Compound	Case	Functional	Remark	Result
amorphous HfO2 with 6.7 OH/nm²	tetrakis(dimethylamido)hafnium adsorbed on a full inhibitor layer of octylphosphonic acid (bound by OctPO3H2 + OH* → PC8H17O3* + H* + H2O; 5.0 per nm²), supercell area 1.19 nm², p_gas = 10 Pa	transition-state theory on HSE06-D3(BJ)//r2SCAN+rVV10	not checked against measurements; one patch of a glass that a learned potential made; the reference layer relaxed to a lower form; with estimated vibrations	log10(equilibrium coverage) of the molecularly adsorbed species at 250 °C, as a fraction of sites and with reactions neglected -10.3
(2×1)-O/W(110) with 1/2 ML of O at 3-fold sites	reaction Hf(NMe2)4 → C8H23HfN4* + H* (by C-H scission, on the surface's metal atoms; Hf(NMe2)4 = tetrakis(dimethylamido)hafnium) at a full inhibitor layer of butanethiol (bound by BuSH → C4H9S* + ½ H2; 5.3 per nm²), less one molecule per cell,, A = 1.70 nm² per cell	r2SCAN+rVV10	the reference layer relaxed to a lower form	interatomic distance between the reacting carbon and hydrogen atoms at the transition state 1.83 Å; interatomic distance between the reacting hydrogen and tungsten atoms at the transition state 1.93 Å; interatomic distance between the reacting carbon and tungsten atoms at the transition state 3.50 Å
clean (0001) facet of Ru	reaction Hf(NMe2)4 → C8H23HfN4* + H* (by C-H scission; Hf(NMe2)4 = tetrakis(dimethylamido)hafnium) at a full inhibitor layer of 1-hexene (bound by BuCHCH2 → C6H11* + ½ H2; 4.4 per nm²), A = 1.57 nm² per cell	optB88-vdW//r2SCAN+rVV10	not checked against measurements; the inhibitors move aside, over an unknown barrier	energy of the transition state with respect to the separated reactants 1.82 eV; surface reaction barrier starting from the adsorbed state 2.78 eV; change in transition-state energy on inhibition, inhibited minus uninhibited, most favourable site on each surface 4.55 eV; ΔE_rxn (separated reactants → adsorbed products) 1.19 eV
bare TiN(100)	reaction Ru(EtCp)2 → C14H17Ru* + H* (by C-H scission, on the surface's metal atoms; Ru(EtCp)2 = bis(ethylcyclopentadienyl)ruthenium) at a full inhibitor layer of (dimethylamino)dimethyl(octyl)silane (bound by SiMe2(nOct)(NMe2) → SiC12H28N* + ½ H2; 1.1 per nm²), 1.78 nm² cell	r2SCAN+rVV10	-	interatomic distance between the reacting carbon and hydrogen atoms at the transition state 1.69 Å; interatomic distance between the reacting hydrogen and titanium atoms at the transition state 2.06 Å; interatomic distance between the reacting carbon and titanium atoms at the transition state 2.29 Å